Calculated properties

glassy InGaZnO4, H atom (neighbours Zn at 1.66 Å (which has 4 O); nearest O at 1.96 and 2.36 Å) with the most spin in its sphere at interstitial H (charge 0; as H on metal; nearest metals Zn at 1.7 Å, Ga at 2.4 Å, In at 2.7 Å, Zn at 2.8 Å and Ga at 2.9 Å) by HSE06 on r²SCAN geometries (remark: a learned potential made the glass; the structure isn't a minimum in HSE06; this form is never the stable one in HSE06) -> isotropic hyperfine coupling a_iso(¹H) 883 MHz, principal hyperfine parameter A_ii of ¹H (smallest in magnitude) 881 MHz, intermediate-magnitude principal value of the ¹H hyperfine tensor 882 MHz, principal value of A(¹H) with the largest magnitude 886 MHz
glassy Ga2O3, H atom (neighbours Ga at 1.56 Å (which has 2 O); nearest O at 2.41 and 2.59 Å) at an O vacancy holding one H (charge 0; as H on metal; the missing O was bonded to 3 Ga; nearest metals Ga at 1.1 Å, Ga at 1.8 Å, Ga at 3.0 Å, Ga at 3.5 Å and Ga at 3.7 Å) by HSE06 on r²SCAN geometries (remark: not checked against measurements; a learned potential made the glass; this form is never the stable one in HSE06) -> isotropic hyperfine coupling a_iso(¹H) 299 MHz, principal hyperfine parameter A_ii of ¹H (smallest in magnitude) 296 MHz, intermediate-magnitude principal value of the ¹H hyperfine tensor 300 MHz, principal value of A(¹H) with the largest magnitude 302 MHz